DFT results

crystal & symmetry & case & method & remark & ⁹¹Zr Fermi contact term A$_{iso}$ [MHz] \\
\hline
HfZrO4 & Pc & La on Hf's site next to Ta on Hf's site, polar orthorhombic phase, Hf and Zr in alternate (001) planes, charge +1, spin 1/2, about C1 symmetry, nucleus: Zr with 7 O at 2.03 to 2.29 Å, 4.03 Å from the atom with the most spin & DFT-HSE06 & a lower, rearranged state exists; the isotropic part is numerically unsure by about 3 MHz; the isotropic part lacks core polarization & -14.0 \\
monoclinic ZrO2 & P21/c & F on O's site next to Hf on Zr's site, charge 0, spin 1/2, on the O site with 3 Zr at a mean 2.09 Å, about C1 symmetry, nucleus: Zr with 7 O at 2.07 to 2.26 Å, 3.39 Å from the atom with the most spin & r²SCAN on HSE06 geometries & hardly checked against measurements for such a metal; much of the isotropic part may be the PAW potential's error; the isotropic part is numerically unsure by about 3 MHz; the orbital term is left out, and may be large; the isotropic part lacks core polarization; in a test radical the isotropic part was over 25% off the all-electron value & -3.33 \\